Computed values

Compound  Symmetry  Functional  Elastic tensor component C11 [GPa]  Elastic tensor component C12 [GPa]  Elastic tensor component C13 [GPa]  Elastic tensor component C33 [GPa]  Elastic tensor component C44 [GPa]
Sr2GeCrO6  P-3m1, #164  SevenNet-l3i5 (machine-learned potential)  134.2  61.21  27.37  228.2  -46.20